According to DFT (PBEsol), a (110) film of Sr2MgAu (about 8 Å thick (on the ordered crystal's own axes)) (remark: doubtful) has a DOS near E$_{F}$ (about ±0.2 eV) of 0.909 states/eV per atom.

At the r2SCAN+rVV10 level, the hexagonal BaFe$_{2}$H$_{6}$(10-11) surface (space group No. 191) (t$_{film}$ = 12.3 Å) shows a DOS near E$_{F}$ (about ±0.2 eV) of 0.133 states/eV per atom, a spin polarization P close to the Fermi level of -33.92 % and a maximum atom-resolved spin moment of 2.687 μB.

At the HSE03 level, the orthorhombic La$_{3}$AuAg$_{3}$(100) surface (space group No. 44) (t$_{film}$ = 9.3 Å) shows a DOS near E$_{F}$ (about ±0.2 eV) of 0.695 states/eV per atom.

According to optB88-vdW, the orthorhombic Rb$_{2}$TiF$_{5}$(010) surface (space group No. 71) (t$_{film}$ = 12.6 Å) has a DOS near E$_{F}$ (about ±0.2 eV) of 0.388 states/eV per atom, a spin polarization P close to the Fermi level of 94.04 % and a maximum atom-resolved spin moment of 1.016 μB.

At the DFT-LDA level, the (001) surface of PdIn (space group P213) (7.8 Å film) (remark: doubtful) shows a DOS near E$_{F}$ (about ±0.2 eV) of 0.305 states/eV per atom.

At the DFT (PBEsol) level, the tetragonal ScPd$_{2}$Cu(100) surface (space group No. 139) (t$_{film}$ = 4.0 Å) shows a DOS near E$_{F}$ (about ±0.2 eV) of 0.615 states/eV per atom.

At the r2SCAN meta-GGA level, the tetragonal ordered W$_{0.1}$Mo$_{0.9}$(110) surface (space group No. 123) (t$_{film}$ = 8.9 Å) (remark: doubtful) shows a DOS near E$_{F}$ (about ±0.2 eV) of 0.858 states/eV per atom.

At the DFT (PBEsol) level, the stannite Cu$_{2}$FeSnS$_{4}$(100) surface (t$_{film}$ = 10.8 Å) (remark: not the ground state) shows a DOS near E$_{F}$ (about ±0.2 eV) of 0.509 states/eV per atom, a spin polarization P close to the Fermi level of -2.14 % and a maximum atom-resolved spin moment of 2.855 μB.

At the r2SCAN meta-GGA level, the (311) surface of Pt (space group Fm-3m) (5.9 Å film) shows a DOS near E$_{F}$ (about ±0.2 eV) of 1.070 states/eV per atom.

At the HSE06 hybrid DFT level, the tetragonal CaLaZn(100) surface (space group No. 107) (t$_{film}$ = 9.0 Å) shows a DOS near E$_{F}$ (about ±0.2 eV) of 0.908 states/eV per atom.

At the vdW-DF2 level, a (110) thin film of AgIn$_{5}$ (film thickness ~9 Å) (remark: doubtful) shows a DOS near E$_{F}$ (about ±0.2 eV) of 0.455 states/eV per atom.

At the DFT (PBEsol) level, the (11-20) surface of Hf4GeC2Bi (space group P-6m2) (6.7 Å film) shows a DOS near E$_{F}$ (about ±0.2 eV) of 0.479 states/eV per atom.

At the DFT (PBEsol) level, the tetragonal MgNb$_{2}$Ir$_{3}$(110) surface (space group No. 123) (t$_{film}$ = 8.2 Å) (remark: doubtful) shows a DOS near E$_{F}$ (about ±0.2 eV) of 0.809 states/eV per atom.

At the r2SCAN meta-GGA level, the rhombohedral Fe$_{3}$GaAl(10-11) surface (space group No. 166) (t$_{film}$ = 16.7 Å) shows a DOS near E$_{F}$ (about ±0.2 eV) of 0.465 states/eV per atom, a spin polarization P close to the Fermi level of -10.24 % and a maximum atom-resolved spin moment of 2.720 μB.

At the vdW-DF-cx level, Heusler MnFe$_{2}$Al (space group No. 225) (remark: not the ground state) shows a DOS near E$_{F}$ (about ±0.2 eV) of 0.593 states/eV per atom, an average Fermi velocity of 1.087 10⁵ m/s, a spin polarization P close to the Fermi level of 77.28 % and a maximum atom-resolved spin moment of 2.198 μB.

According to r2SCAN+rVV10, Nb8Rh (space group I4/mmm) has a DOS near E$_{F}$ (about ±0.2 eV) of 0.831 states/eV per atom.

At the DFT (PBEsol) level, the monoclinic Ta$_{2}$CoSi$_{2}$(100) surface (space group No. 12) (t$_{film}$ = 4.2 Å) shows a DOS near E$_{F}$ (about ±0.2 eV) of 0.829 states/eV per atom.

According to DFT (PBEsol), rhombohedral InAu$_{2}$SbBi$_{2}$ (space group No. 160) has a DOS near E$_{F}$ (about ±0.2 eV) of 0.399 states/eV per atom.

According to DFT (PBEsol), the (110) surface of Mg4In5Ga (space group P4/mmm) (9.1 Å film) has a DOS near E$_{F}$ (about ±0.2 eV) of 0.453 states/eV per atom.

According to r2SCAN+SOC, the rhombohedral Ti$_{2}$NbMoC$_{4}$(11-20) surface (space group No. 166) (t$_{film}$ = 4.6 Å) has a DOS near E$_{F}$ (about ±0.2 eV) of 0.460 states/eV per atom.

At the HISS level, the tetragonal Ti$_{5}$Ru$_{4}$Zn(110) surface (space group No. 123) (t$_{film}$ = 8.6 Å) shows a DOS near E$_{F}$ (about ±0.2 eV) of 0.442 states/eV per atom.

At the r2SCAN meta-GGA level, the tetragonal SrNbIr(100) surface (space group No. 129) (t$_{film}$ = 4.5 Å) shows a DOS near E$_{F}$ (about ±0.2 eV) of 1.250 states/eV per atom.

According to DFT-LDA, ScRuCoP2 (space group I-4m2) has a DOS near E$_{F}$ (about ±0.2 eV) of 0.462 states/eV per atom.

At the HSE06+D3(BJ) level, a 2D form of monoclinic TaMo$_{2}$S$_{3}$Se$_{3}$ (space group No. 8) (2-layer) shows a DOS near E$_{F}$ (about ±0.2 eV) of 0.240 states/eV per atom.

At the HISS level, the orthorhombic ScTiNi(001) surface (space group No. 62) (t$_{film}$ = 3.7 Å) shows a DOS near E$_{F}$ (about ±0.2 eV) of 0.609 states/eV per atom.

At the r2SCAN meta-GGA level, the monoclinic AuO(001) surface (space group No. 15) (t$_{film}$ = 10.2 Å) shows a DOS near E$_{F}$ (about ±0.2 eV) of 0.700 states/eV per atom.

According to MVS, the cubic Mg$_{2}$Sc$_{6}$O(111) surface (space group No. 225) (t$_{film}$ = 20.8 Å) has a DOS near E$_{F}$ (about ±0.2 eV) of 0.872 states/eV per atom.

At the r2SCAN meta-GGA level, the (10-10) surface of Ba2Pt6GeAs (space group R-3m) (7.7 Å film) shows a DOS near E$_{F}$ (about ±0.2 eV) of 0.351 states/eV per atom.

At the HSE06 hybrid DFT level, a (110) thin film of FeSi (roughly 14 Å in thickness, outermost Fe sites occupied by Ru) shows a DOS near E$_{F}$ (about ±0.2 eV) of 0.153 states/eV per atom.

According to rMS-RPBEl, the (110) surface of Sc2FeAg (space group P4/mmm) (4.4 Å film) (remark: doubtful) has a DOS near E$_{F}$ (about ±0.2 eV) of 1.387 states/eV per atom.

According to DFT (PBEsol), the tetragonal Sc$_{5}$ZrAu$_{4}$(110) surface (space group No. 123) (t$_{film}$ = 7.0 Å) has a DOS near E$_{F}$ (about ±0.2 eV) of 1.140 states/eV per atom.

At the r2SCAN meta-GGA level, Ca2Mg3Y (space group P4/mmm) shows a DOS near E$_{F}$ (about ±0.2 eV) of 0.919 states/eV per atom.